Task: estimate the DFT-LDA result for the (001) surface of KNaZnSe2 (C2/c) (10.8 Å film).
Answer: valence band maximum below the vacuum level 4.50 eV

Q: What does DFT (PBEsol) give for an indium dopant on a gallium site in a sheet of GaBNP (1 in 8)?
A: The valence band maximum below the vacuum level is 5.40 eV.

Q: What does rVV10 give for an atomically thin sheet of VHgO3 (P-1) (2 layers)?
A: The valence band maximum below the vacuum level is 7.77 eV.

Task: estimate the HSE12s result for the (100) surface of KNaLaNbO5 (P4/nmm) (5.8 Å film).
Answer: valence band maximum below the vacuum level 6.27 eV

Q: What does LDA+U give for the (0001) surface of AmCl3 (P63/m) (8.2 Å film)?
A: The valence band maximum below the vacuum level is 7.27 eV.

Task: estimate the mTASK result for a (010) slab of PdCs2S2 (Immm) (7.4 Å film).
Answer: valence band maximum below the vacuum level 2.92 eV

Q: What does GAM give for a (010) slab of Cu2Sr3O5 (Immm) (7.8 Å film)?
A: The valence band maximum below the vacuum level is 3.75 eV.

Q: What does HSE06 hybrid DFT give for a (11-20) slab of Bi2Sb2Te3 (R-3m) (8.7 Å film)?
A: The valence band maximum below the vacuum level is 4.51 eV.

Task: estimate the HISS result for a slab cut parallel to the (10-10) plane of CdCaCs2I6 (about 7 Å thick, with Br for the outermost I).
Answer: valence band maximum below the vacuum level 6.37 eV

Q: What does HSE06 hybrid DFT give for a (010) slab of HgBeS2 (Pmn2_1) (22.9 Å film)?
A: The valence band maximum below the vacuum level is 5.96 eV.

Task: estimate the r²SCAN+rVV10 result for the (110) surface of Fr2NiCl6 (Fm-3m) (14.5 Å film).
Answer: valence band maximum below the vacuum level 6.94 eV

Task: estimate the r2SCAN meta-GGA result for an iridium dopant on a rhodium site in a sheet of RhSbS3 (1 in 8).
Answer: valence band maximum below the vacuum level 5.20 eV

Task: estimate the vdW-DF-cx result for the (110) surface of InGa2Sb3 (Cmc21) (8.6 Å film).
Answer: valence band maximum below the vacuum level 4.65 eV

Task: estimate the r2SCAN meta-GGA result for a (110) slab of AuURbSe3 (Cmcm) (7.9 Å film).
Answer: valence band maximum below the vacuum level 4.67 eV

Task: estimate the DFT-LDA result for a (100) slab of ordered Cd0.6Hg0.4S0.6Se0.4 (C2) (18.8 Å film).
Answer: valence band maximum below the vacuum level 5.92 eV

Task: estimate the DFT (PBEsol) result for the (100) surface of perovskite YGaO3 (Pnma) (8.3 Å film).
Answer: valence band maximum below the vacuum level 6.21 eV

Task: estimate the HSE06 hybrid DFT result for a slab cut parallel to the (10-10) plane of Na3Sr3Sb2Bi (about 14 Å thick (on the ordered crystal's own axes), with Eu for the outermost Sr).
Answer: valence band maximum below the vacuum level 3.18 eV

Q: What does mBEEF give for a neutral zirconium-site vacancy (next to 4 S and 2 Se) in a sheet of Zr3S2Se4 (27-atom cell) (remark: doubtful)?
A: The valence band maximum below the vacuum level is 6.68 eV.

Task: estimate the optB88-vdW result for the (10-11) surface of BaCaBiBr (R-3m) (9.0 Å film).
Answer: valence band maximum below the vacuum level 3.92 eV

Task: estimate the DFT (PBEsol) result for a (100) slab of ordered In0.2Al0.8N (I-4) (14.2 Å film).
Answer: valence band maximum below the vacuum level 5.83 eV

Q: What does rev-vdW-DF2 give for an atomically thin sheet of BaSeS (Cmcm) (1 layer)?
A: The valence band maximum below the vacuum level is 4.94 eV.

Q: What does HSE06 hybrid DFT give for a (10-10) slab of CoBaO2 (P3_121) (16.4 Å film)?
A: The valence band maximum below the vacuum level is 3.95 eV.

Task: estimate the HSE06 hybrid DFT result for a (100) slab of ordered In0.25Ga0.25Al0.5P (I-42m) (13.9 Å film).
Answer: valence band maximum below the vacuum level 5.81 eV

Q: What does r2SCAN meta-GGA give for a (110) slab of ordered In0.5Ga0.5Sb (Pmc2_1) (11.6 Å film)?
A: The valence band maximum below the vacuum level is 4.70 eV.

Task: estimate the HSE06 hybrid DFT result for a (100) slab of BiSrLi (P4/nmm) (9.6 Å film).
Answer: valence band maximum below the vacuum level 3.48 eV

Q: What does DFT (PBEsol) give for a (11-20) slab of BeNaP (P6_3/mmc) (5.5 Å film)?
A: The valence band maximum below the vacuum level is 4.62 eV.

Task: estimate the r2SCAN meta-GGA result for the (001) surface of Cu2ZrSSeTe (C2/m) (7.0 Å film).
Answer: valence band maximum below the vacuum level 4.30 eV

Q: What does r2SCAN meta-GGA give for a zinc dopant on an indium site in a sheet of ordered In0.5Ga0.5Te (1 in 9) (remark: doubtful)?
A: The valence band maximum below the vacuum level is 5.51 eV.

Task: estimate the HSE03+SOC result for the (11-20) surface of GaAl3PSb3 (R3m) (10.6 Å film) (remark: doubtful: this k-mesh is coarse for a metal).
Answer: valence band maximum below the vacuum level 5.14 eV

Q: What does r2SCAN meta-GGA give for the (0001) surface of MgNiO3 (R-3) (13.5 Å film)?
A: The valence band maximum below the vacuum level is 7.62 eV.

Q: What does DFT (PBEsol) give for a (11-20) slab of ordered ScP0.5As0.5 (R-3m) (3.8 Å film)?
A: The valence band maximum below the vacuum level is 4.64 eV.

Q: What does DFT (PBEsol) give for a (010) slab of GaCdCuS3 (Cm) (5.7 Å film)?
A: The valence band maximum below the vacuum level is 5.24 eV.